According to DFT (PBEsol), Co2AgAl in Fm-3m has a density of 8.406 g/cm³, a mean distance to the nearest neighbour of 2.531 Å, a lattice constant a of 5.845 Å and a mean distance from the Ag site to its 8 nearest neighbours of 2.531 Å.
According to DFT (PBE), cuprous telluride (Cu2Te) in Imm2 has a density of 6.548 g/cm³, a mean distance to the nearest neighbour of 2.525 Å, a lattice constant a of 4.341 Å, a lattice constant b of 6.718 Å and a shortest distance from Cu to another atom of 2.519 Å. As measured, Cu2Te (hexagonal, P6/mmm) has a density of 7.27 g/cm³.